Computed values

TiGeSi2N4O2 (P1) was studied in PBEsol (remark: doubtful: the cell and its end members may not have kept one structure), where its excess enthalpy over a mechanical mixture of Cm GeSiN2O and Cm TiSiN2O equals 25.86 meV/atom.